tetragonal HgO4W in I4_1/a, #88 by MACE-MPA-0 (machine-learned potential) (remark: doubtful: the cell is unstable against strain in DFT) => elastic stiffness c11 88.61 GPa, elastic stiffness c12 71.74 GPa, elastic stiffness c13 85.01 GPa, elastic stiffness c33 103.2 GPa, elastic stiffness c44 -15.90 GPa